DFT results

At the SevenNet-l3i5 (machine-learned potential) level, Hf2Zr3TiN6 (space group P-62m) shows a G$_{VRH}$ of 134.1 GPa, a Hill Young's modulus E$_H$ of 345.2 GPa, an elastic stiffness c11 of 450.4 GPa, an elastic stiffness c12 of 177.7 GPa, an elastic stiffness c13 of 164.7 GPa and an elastic stiffness c33 of 515.9 GPa.
At the vdW-DF3-opt2 level, Li$_2$BaCaSb$_2$ (space group P$\bar{3}$m1) shows a G$_{VRH}$ of 29.06 GPa, a Hill Young's modulus E$_H$ of 68.81 GPa, an elastic stiffness c11 of 80.49 GPa, an elastic stiffness c12 of 14.91 GPa and an elastic stiffness c13 of 19.22 GPa.
According to PET-MAD-S 1.6 (machine-learned potential), ZrWSn$_2$Se$_8$ (space group C2/m) has a G$_{VRH}$ of 20.21 GPa, a Hill Young's modulus E$_H$ of 50.40 GPa, a frequency of the highest optical mode at Γ in the computed cell of 241.5 1/cm, a polycrystalline Poisson's ratio ν (Hill average) of 0.247, a longitudinal acoustic velocity (polycrystalline average) of 3.185 km s⁻¹ and a transverse elastic wave velocity in the polycrystal of 1.846 km s⁻¹.
At the PET-MAD-S 1.6 (machine-learned potential) level, Sn$_5$GeC$_4$ (space group Imm2) shows a G$_{VRH}$ of 64.00 GPa, a Hill Young's modulus E$_H$ of 159.9 GPa, a frequency of the highest optical mode at Γ in the computed cell of 612.1 1/cm, a polycrystalline Poisson's ratio ν (Hill average) of 0.249, an empirically estimated Vickers hardness of 9.664 GPa and a longitudinal acoustic velocity (polycrystalline average) of 5.373 km s⁻¹.
At the rVV10 level, Au$_2$CS$_3$ (space group P2$_1$/m) shows a G$_{VRH}$ of 7.68 GPa, a Hill Young's modulus E$_H$ of 21.25 GPa and a polycrystalline Poisson's ratio ν (Hill average) of 0.384.
At the PET-OMAD-S (machine-learned potential) level, Nb$_3$C$_2$ (space group R3m) shows a G$_{VRH}$ of 41.88 GPa, a Hill Young's modulus E$_H$ of 117.7 GPa, an elastic stiffness c11 of 373.9 GPa, an elastic stiffness c12 of 113.2 GPa, an elastic stiffness c13 of 128.5 GPa and an elastic stiffness c33 of 374.3 GPa.
At the SevenNet-l3i5 (machine-learned potential) level, Be$_2$HF$_3$ (space group C2) shows a G$_{VRH}$ of 17.29 GPa, a Hill Young's modulus E$_H$ of 42.92 GPa, a frequency of the highest optical mode at Γ in the computed cell of 2316 1/cm, a ΔE$_{mix}$ vs. I$\bar{4}$2d BeH$_2$ and I$\bar{4}$2d BeF$_2$ of 4.285 meV atom⁻¹, a polycrystalline Poisson's ratio ν (Hill average) of 0.241 and a longitudinal acoustic velocity (polycrystalline average) of 5.514 km s⁻¹.
At the vdW-DF2 level, InPO$_4$ (space group F$\bar{4}$3m) shows a G$_{VRH}$ of 3.77 GPa, a Hill Young's modulus E$_H$ of 11.13 GPa, an elastic stiffness c11 of 81.81 GPa, an elastic stiffness c12 of 78.53 GPa and an elastic stiffness c44 of 6.50 GPa.
At the MACE-MPA-0 (machine-learned potential) level, Zr$_3$N$_2$S (space group P6$_3$/mmc) shows a G$_{VRH}$ of 109.0 GPa, a Hill Young's modulus E$_H$ of 277.5 GPa, an elastic stiffness c11 of 338.7 GPa, an elastic stiffness c12 of 131.1 GPa, an elastic stiffness c13 of 141.9 GPa and an elastic stiffness c33 of 325.6 GPa.
At the MACE-MPA-0 (machine-learned potential) level, Sr$_3$LaFe$_4$C$_4$ (space group I4mm) shows a G$_{VRH}$ of 35.10 GPa, a Hill Young's modulus E$_H$ of 88.51 GPa, an elastic stiffness c11 of 153.8 GPa, an elastic stiffness c12 of 36.72 GPa, an elastic stiffness c13 of 25.74 GPa and an elastic stiffness c33 of 91.53 GPa.
According to MACE-MPA-0 (machine-learned potential), Be$_2$Cd$_2$STe$_3$ (space group P$\bar{4}$m2) has a G$_{VRH}$ of 15.61 GPa, a Hill Young's modulus E$_H$ of 42.44 GPa, an elastic stiffness c11 of 74.43 GPa, an elastic stiffness c12 of 25.13 GPa, an elastic stiffness c13 of 44.79 GPa and an elastic stiffness c33 of 84.23 GPa.
At the PET-OMat-S (machine-learned potential) level, Lu$_2$NS (space group R3m) shows a G$_{VRH}$ of 80.24 GPa, a Hill Young's modulus E$_H$ of 195.6 GPa, an elastic stiffness c11 of 219.6 GPa, an elastic stiffness c12 of 58.42 GPa, an elastic stiffness c13 of 61.51 GPa and an elastic stiffness c33 of 243.6 GPa.
According to PET-OMAD-S (machine-learned potential), CuHg$_2$AlSe$_2$S$_2$ (space group Fmm2) has a G$_{VRH}$ of 20.14 GPa, a Hill Young's modulus E$_H$ of 54.66 GPa, a frequency of the highest optical mode at Γ in the computed cell of 393.2 1/cm, a ΔE$_{mix}$ vs. I$\bar{4}$2m CuHg$_2$AlS$_4$ and I$\bar{4}$2m CuHg$_2$AlSe$_4$ of 6.310 meV atom⁻¹, a polycrystalline Poisson's ratio ν (Hill average) of 0.357 and a longitudinal acoustic velocity (polycrystalline average) of 3.750 km s⁻¹.
At the DFT-PBEsol level, Ca$_2$AuAs (space group Fm$\bar{3}$m) shows a G$_{VRH}$ of 34.85 GPa, a Hill Young's modulus E$_H$ of 87.01 GPa, an elastic stiffness c11 of 123.8 GPa, an elastic stiffness c12 of 24.52 GPa and an elastic stiffness c44 of 27.42 GPa.
According to PET-MAD-S 1.6 (machine-learned potential), LiBaBi (space group P6$_3$/mmc) has a G$_{VRH}$ of 20.55 GPa, a Hill Young's modulus E$_H$ of 48.45 GPa, an elastic stiffness c11 of 56.20 GPa, an elastic stiffness c12 of 8.13 GPa, an elastic stiffness c13 of 15.25 GPa and an elastic stiffness c33 of 38.20 GPa.
According to DFT (r2SCAN), M'-LuTaO$_4$ (space group P2/c) has a G$_{VRH}$ of 75.88 GPa, a Hill Young's modulus E$_H$ of 194.5 GPa, a frequency of the highest optical mode at Γ in the computed cell of 822.7 1/cm, a polycrystalline Poisson's ratio ν (Hill average) of 0.281, a longitudinal acoustic velocity (polycrystalline average) of 5.068 km s⁻¹ and a transverse elastic wave velocity in the polycrystal of 2.794 km s⁻¹.